Computed values

When TaAgS3 (#63) is calculated with r2SCAN + spin-orbit coupling (remark: The undoped crystal's own electrons and holes change the coefficient by 10 μV/K or more up to 10¹⁹ per cm³ at 300 K, up to 10²⁰ at 600 K and up to 10²⁰ at 900 K, and the second set's often at heavier doping and lower temperature too. Those values hang on the gap, and on giving electrons and holes the same relaxation time. r2SCAN usually makes a gap too narrow. HSE06 gives these bands a gap of 0.41 eV), the c-axis electrical conductivity per relaxation time σ/τ of the undoped material at 300 K is 1.4 ×10¹⁸ per Ω m s, the c-axis electrical conductivity per relaxation time σ/τ of the undoped material at 600 K is 4.1 ×10¹⁸ per Ω m s and the c-axis electrical conductivity per relaxation time σ/τ of the undoped material at 900 K is 7.4 ×10¹⁸ per Ω m s.

When GeTeSe (#71) is calculated with r2SCAN + spin-orbit coupling (remark: The undoped crystal's own electrons and holes change the coefficient by 10 μV/K or more up to 10²¹ per cm³ at 300 K, up to 10²¹ at 600 K and up to 10²¹ at 900 K, and the second set's often at heavier doping and lower temperature too. Those values hang on the overlap, and on giving electrons and holes the same relaxation time. r2SCAN can close a real gap), the ratio of electrical conductivity to relaxation time at 300 K without doping is 57 ×10¹⁸ per Ω m s, the ratio of electrical conductivity to relaxation time at 600 K without doping is 61 ×10¹⁸ per Ω m s and the ratio of electrical conductivity to relaxation time at 900 K without doping is 66 ×10¹⁸ per Ω m s.

We ran HSE06 + spin-orbit coupling on Bi2OSe2 (#36) and found that its ratio of a-axis electrical conductivity to relaxation time at 600 K without doping is 0.0016 ×10¹⁸ per Ω m s, its ratio of a-axis electrical conductivity to relaxation time at 900 K without doping is 0.040 ×10¹⁸ per Ω m s, its intrinsic σ/τ along b at 600 K is 0.0016 ×10¹⁸ per Ω m s, its intrinsic σ/τ along b at 900 K is 0.041 ×10¹⁸ per Ω m s, its c-axis electrical conductivity per relaxation time σ/τ of the undoped material at 600 K is 0.0013 ×10¹⁸ per Ω m s and its c-axis electrical conductivity per relaxation time σ/τ of the undoped material at 900 K is 0.032 ×10¹⁸ per Ω m s.

When SnAuSm (#186) is calculated with r2SCAN + spin-orbit coupling (remark: The undoped crystal's own electrons and holes change the coefficient by 10 μV/K or more up to 10²⁰ per cm³ at 300 K, up to 10²⁰ at 600 K and up to 10²⁰ at 900 K, and the second set's often at heavier doping and lower temperature too. Those values, of which some even have their sign reversed, hang on the overlap, and on giving electrons and holes the same relaxation time. r2SCAN can close a real gap. In the DFT code and without spin-orbit coupling, HSE06 gives these bands no gap), the ratio of a-axis electrical conductivity to relaxation time at 300 K without doping is 52 ×10¹⁸ per Ω m s, the ratio of a-axis electrical conductivity to relaxation time at 600 K without doping is 56 ×10¹⁸ per Ω m s, the ratio of a-axis electrical conductivity to relaxation time at 900 K without doping is 61 ×10¹⁸ per Ω m s, the c-axis electrical conductivity per relaxation time σ/τ of the undoped material at 300 K is 18 ×10¹⁸ per Ω m s, the c-axis electrical conductivity per relaxation time σ/τ of the undoped material at 600 K is 21 ×10¹⁸ per Ω m s and the c-axis electrical conductivity per relaxation time σ/τ of the undoped material at 900 K is 24 ×10¹⁸ per Ω m s.